{"formula": "Ga2AlBN4", "sg": "P-42m", "xc": "PET-OMat-S (machine-learned potential)", "bulk elastic modulus [GPa]": 209}
{"formula": "Pd4S", "sg": "P-421c", "xc": "r2SCAN+SOC", "DOS near E_F (about ±0.4 eV) [states/eV per atom]": 0.577}
{"formula": "MgCdSnS3", "sg": "P3m1", "xc": "GLLB-SC", "computed E_g [eV]": 1.4}
{"formula": "MgRhZn", "sg": "Amm2", "xc": "r2SCAN", "formation energy per atom [eV/atom]": -0.4}
{"formula": "Ag2HgGeS2Te2", "sg": "C2", "case": "uniaxial strain ε = -1.5% along [010]", "xc": "PBEsol", "remark": "without LO-TO splitting", "ω_max(Γ) [1/cm]": 347}
{"formula": "Pt3S2Se2Te2", "sg": "P3m1", "xc": "r2SCAN+D3(BJ)", "computed E_g [eV]": 0.0}
{"formula": "Co4MnFe3", "sg": "Im-3m", "xc": "LDA", "remark": "doubtful: it includes the strain energy of another functional's geometry", "ΔE_mix vs. Pm-3m CoFe and Pm-3m CoMn [meV atom⁻¹]": -13.03}
{"formula": "AgAu3Al", "sg": "Cm", "xc": "EAM (force field)", "remark": "doubtful: it relaxed to a cell whose proportions differ from the given one's by over 8%", "bulk elastic modulus [GPa]": 134}
{"formula": "In3GaS3Se3", "sg": "R3", "case": "under biaxial strain of -1% in the (0001) plane", "xc": "LDA", "strain-induced change in total energy [meV atom⁻¹]": 2.240, "average in-plane stress (σ_xx + σ_yy)/2 (tensile > 0) [GPa]": -1.549}
{"formula": "Au2AsPO8", "sg": "C2", "xc": "PBEsol", "formation energy per atom [eV/atom]": -1.1}
{"formula": "ordered In1.5Al0.5Se3", "sg": "Cm", "xc": "r2SCAN+D3(BJ)", "cell volume per atom [Å³/atom]": 26}
{"formula": "BaMgAl2Si", "sg": "Imm2", "xc": "PET-MAD-S 1.6 (machine-learned potential)", "shear modulus (VRH average) [GPa]": 37.22, "modulus of elasticity (Hill average) [GPa]": 90.34, "Poisson's ratio (Voigt–Reuss–Hill average)": 0.214, "polycrystalline longitudinal sound velocity [km/s]": 5.464, "speed of sound (shear waves, polycrystal) [km/s]": 3.297, "Debye temperature from elastic constants [K]": 378.2}